Calculated properties

1. amorphous InGaZnO4 generated with a cooling rate of 3 K/ps, O atom (bonded to 1 In, 2 Ga and 1 Zn; 3.64 Å from the defect) at an O vacancy holding one H (charge +1; as H on metal; the missing O was bonded to 3 In; nearest metals In at 1.9 Å, In at 2.2 Å, In at 2.3 Å, Ga at 2.9 Å and Ga at 3.5 Å): DFT (r2SCAN) (remark: such values missed their lab check; a learned potential made the glass) ¹⁷O quadrupole coupling constant (C_Q) -1.93 MHz, asymmetry η_Q of the quadrupole coupling tensor 0.54